First-principles data

Task: estimate the HSE result for a (20-1)-oriented Cu2MgIn2S5 surface (Cm) (top layer a half layer of Cu, then S, from the bulk band edges).
Answer: electron affinity χ 5.2 eV

Q: What does HSE give for a (010)-oriented BaSnS2 surface (P21/c) (top layer BaS, then Sn, from the bulk band edges)?
A: The electron affinity χ is 1.7 eV.

Q: What does HSE give for a (001)-oriented scheelite-type lanthanum arsenate surface (top layer 2 O, then LaAs, from the bulk band edges)?
A: The electron affinity χ is 2.0 eV.

Task: estimate the r²SCAN result for a (010)-oriented antimony oxychloride surface (P21/c) (top layer Sb, then O, from the bulk band edges).
Answer: electron affinity χ 2.9 eV

Task: estimate the HSE result for a (010)-oriented double perovskite Sr2NdBiO6 surface (top layer O, then O and SrO, from the bulk band edges) (remark: 4f levels left out).
Answer: electron affinity χ 3.4 eV

Task: estimate the HSE result for a (011)-oriented AgMnSnS4 surface (Imma) (top layer Sn, then Ag, from the bulk band edges).
Answer: electron affinity χ 4.5 eV

Q: What does HSE give for a (101)-oriented calcium stannate surface (Imma) (top layer O, then Sn2O2, from the bulk band edges)?
A: The electron affinity χ is 2.9 eV.

Task: estimate the r²SCAN result for a (010)-oriented lithium hexahydroxostannate surface (P21/c) (top layer H, then a half layer of Li2O4H2, H, O and Sn, from the bulk band edges).
Answer: electron affinity χ 1.9 eV